We ran r2SCAN on Pd4Cu5 (C2/m) and found that its ⟨d⟩ from the Cu site to its 12 NNs is 2.649 Å.
We ran r2SCAN on Nb8CuNi3 (C2/m) and found that its ⟨d⟩ from the Cu site to its 12 NNs is 2.753 Å.
We ran r2SCAN on CrCu5 (No. 12) and found that its ⟨d⟩ from the Cu site to its 12 NNs is 2.578 Å.
We ran PBEsol on Co3CuNi4 (No. 8) and found that its ⟨d⟩ from the Cu site to its 12 NNs is 2.468 Å.
When Mn3Cu5 (No. 10) is calculated with PBEsol, the ⟨d⟩ from the Cu site to its 12 NNs is 2.556 Å.
We ran PBEsol on Fe2Co2Cu5Au3 (No. 8) and found that its ⟨d⟩ from the Cu site to its 12 NNs is 2.628 Å.
When CuCo4Ni3 (No. 12) is calculated with r2SCAN, the ⟨d⟩ from the Cu site to its 12 NNs is 2.489 Å.